Calculated properties

| Compound | Case | Method | Remark | Total ionization cross section at an incident electron energy of 8 eV [Å²] | Total ionization cross section at an incident electron energy of 10 eV [Å²] | Total ionization cross section at an incident electron energy of 12 eV [Å²] | Total ionization cross section at an incident electron energy of 15 eV [Å²] | Total ionization cross section at an incident electron energy of 20 eV [Å²] | Total ionization cross section at an incident electron energy of 30 eV [Å²] |
|---|---|---|---|---|---|---|---|---|---|
| gaseous GaMe(NMe2)2 | name: bis(dimethylamido)(methyl)gallium | binary-encounter-Bethe (BEB) theory on Hartree-Fock orbitals with an ωB97M-V threshold | not checked against measurements | 0.0711 | 0.554 | 1.27 | 2.91 | 7.40 | 14.2 |
| gaseous Sb(NMe2)2 | name: bis(dimethylamido)antimony | binary-encounter-Bethe (BEB) theory on Hartree-Fock orbitals with an ωB97M-V threshold | not checked against measurements | 0.383 | 1.03 | 2.02 | 3.89 | 8.08 | 14.3 |
| gaseous InH(OEt) | name: ethoxohydridoindium | binary-encounter-Bethe (BEB) theory on Hartree-Fock orbitals with an ωB97M-V threshold | not checked against measurements | 0.0235 | 0.321 | 0.729 | 1.81 | 4.13 | 7.46 |
| gaseous ScMe2 | name: dimethylscandium | binary-encounter-Bethe (BEB) theory on Hartree-Fock orbitals with an ωB97M-V threshold | not checked against measurements; Hartree-Fock's electronic state may differ from DFT's | 0.518 | 1.02 | 1.84 | 3.19 | 5.74 | 8.74 |
| gaseous Ta(NtBu)Br | name: bromo(tert-butylimido)tantalum | binary-encounter-Bethe (BEB) theory on Hartree-Fock orbitals with an ωB97M-V threshold | not checked against measurements; Hartree-Fock's electronic state may differ from DFT's; a ground state's spin is unsure; spin-contaminated | 0.288 | 0.964 | 1.91 | 4.46 | 9.43 | 16.0 |
| gaseous In(PH3) | name: (phosphine)indium | binary-encounter-Bethe (BEB) theory on Hartree-Fock orbitals with an ωB97M-V threshold | not checked against measurements | 1.52 | 2.64 | 3.68 | 5.01 | 7.08 | 9.25 |
| gaseous SnH2(NCMe) | name: (acetonitrile)dihydridotin | binary-encounter-Bethe (BEB) theory on Hartree-Fock orbitals with an ωB97M-V threshold | not checked against measurements | 0.238 | 1.20 | 2.36 | 3.87 | 6.29 | 9.49 |
| gaseous LuMe | name: methyllutetium | binary-encounter-Bethe (BEB) theory on Hartree-Fock orbitals with an ωB97M-V threshold | not checked against measurements; Hartree-Fock's electronic state may differ from DFT's | 0.693 | 1.61 | 2.53 | 3.75 | 5.53 | 7.40 |
| gaseous MoO | name: molybdenum monoxide | binary-encounter-Bethe (BEB) theory on Hartree-Fock orbitals with an ωB97M-V threshold | not checked against measurements; Hartree-Fock's electronic state may differ from DFT's | 0.0663 | 0.532 | 1.06 | 1.97 | 3.42 | 5.13 |
| gaseous InMe(NEt2) | name: (diethylamido)(methyl)indium | binary-encounter-Bethe (BEB) theory on Hartree-Fock orbitals with an ωB97M-V threshold | not checked against measurements | 0.177 | 0.759 | 1.56 | 3.32 | 7.64 | 13.8 |
| gaseous Mo(MeCp)(CO)2(NO) | name: dicarbonyl(methylcyclopentadienyl)(nitrosyl)molybdenum | binary-encounter-Bethe (BEB) theory on Hartree-Fock orbitals with an ωB97M-V threshold | not checked against measurements; its ionization threshold is unsure; Hartree-Fock's electronic state may differ from DFT's | 0.129 | 1.08 | 2.50 | 4.50 | 8.83 | 16.6 |
| gaseous Ir(MeCp) | name: (methylcyclopentadienyl)iridium | binary-encounter-Bethe (BEB) theory on Hartree-Fock orbitals with an ωB97M-V threshold | not checked against measurements; Hartree-Fock's electronic state may differ from DFT's | 0.466 | 1.28 | 2.60 | 4.74 | 8.79 | 14.6 |
| gaseous Hf(OiPr)2 | name: diisopropoxohafnium | binary-encounter-Bethe (BEB) theory on Hartree-Fock orbitals with an ωB97M-V threshold | not checked against measurements; Hartree-Fock's electronic state may differ from DFT's | 0.833 | 1.86 | 2.68 | 4.60 | 9.32 | 16.3 |
| gaseous Rh(allyl) | name: (allyl)rhodium | binary-encounter-Bethe (BEB) theory on Hartree-Fock orbitals with an ωB97M-V threshold | not checked against measurements; Hartree-Fock's electronic state may differ from DFT's | 0.206 | 0.784 | 1.98 | 3.85 | 6.90 | 11.0 |
| gaseous Ru(CO)4(NMe3) | name: tetracarbonyl(trimethylamine)ruthenium | binary-encounter-Bethe (BEB) theory on Hartree-Fock orbitals with an ωB97M-V threshold | not checked against measurements; Hartree-Fock's electronic state may differ from DFT's | 0.166 | 0.928 | 1.73 | 3.17 | 7.16 | 15.2 |
| gaseous Ru(CO)3(OH2) | name: aquatricarbonylruthenium | binary-encounter-Bethe (BEB) theory on Hartree-Fock orbitals with an ωB97M-V threshold | not checked against measurements; Hartree-Fock's electronic state may differ from DFT's | 0.148 | 0.888 | 1.82 | 3.09 | 5.54 | 10.3 |
| gaseous Sn(iPr)(NMe2) | name: (dimethylamido)(isopropyl)tin | binary-encounter-Bethe (BEB) theory on Hartree-Fock orbitals with an ωB97M-V threshold | not checked against measurements | 0.124 | 0.946 | 1.99 | 3.93 | 8.37 | 14.7 |
| gaseous Mo(MeCp)2 | name: bis(methylcyclopentadienyl)molybdenum | binary-encounter-Bethe (BEB) theory on Hartree-Fock orbitals with an ωB97M-V threshold | not checked against measurements; Hartree-Fock's electronic state may differ from DFT's | 0.427 | 1.78 | 3.84 | 6.96 | 13.6 | 23.3 |
| gaseous SiH2(NHtBu) | name: (tert-butylamido)dihydridosilicon | binary-encounter-Bethe (BEB) theory on Hartree-Fock orbitals with an ωB97M-V threshold | not checked against measurements | 0.189 | 0.565 | 1.00 | 2.35 | 5.97 | 11.4 |
| gaseous SiMe | name: methylsilicon | binary-encounter-Bethe (BEB) theory on Hartree-Fock orbitals with an ωB97M-V threshold | not checked against measurements | 0.311 | 0.885 | 1.66 | 2.59 | 4.30 | 6.28 |
| gaseous Ti(C5Me5)(OMe)3 | name: trimethoxo(pentamethylcyclopentadienyl)titanium | binary-encounter-Bethe (BEB) theory on Hartree-Fock orbitals with an ωB97M-V threshold | not checked against measurements; Hartree-Fock's electronic state may differ from DFT's | 0.0982 | 0.989 | 1.94 | 4.69 | 12.6 | 25.1 |
| gaseous HfCl(NMe2)2 | name: chlorobis(dimethylamido)hafnium | binary-encounter-Bethe (BEB) theory on Hartree-Fock orbitals with an ωB97M-V threshold | not checked against measurements; Hartree-Fock's electronic state may differ from DFT's | 0.478 | 1.02 | 1.92 | 4.13 | 8.97 | 16.0 |
| gaseous Rh(MeCp)(C2H4) | name: (ethylene)(methylcyclopentadienyl)rhodium | binary-encounter-Bethe (BEB) theory on Hartree-Fock orbitals with an ωB97M-V threshold | not checked against measurements; Hartree-Fock's electronic state may differ from DFT's | 0.327 | 0.996 | 2.24 | 4.64 | 9.59 | 17.0 |
| gaseous TaCl2(NH2) | name: amidodichlorotantalum | binary-encounter-Bethe (BEB) theory on Hartree-Fock orbitals with an ωB97M-V threshold | not checked against measurements; Hartree-Fock's electronic state may differ from DFT's; a ground state's spin is unsure; spin-contaminated | 0.116 | 0.628 | 1.12 | 2.66 | 5.91 | 9.99 |